Simulation summary

We ran rev-vdW-DF2 on Mo((CH3)3CN)(N(CH3)2) dissociation to Mo(N(CH3)2) + (CH3)3CN (all species adsorbed on Mo(110)) (remark: this method missed its lab check; no saddle was found on the path) and found that its barrier along the proposed path, relative to the adsorbed reactant is 0.15 eV.